First-principles data

Within HSE06 hybrid DFT, sodium ferrite (R-3m, #166) (AFM, alternating (11-20) planes) is found to have a magnetic moment of 0.00 μB/atom.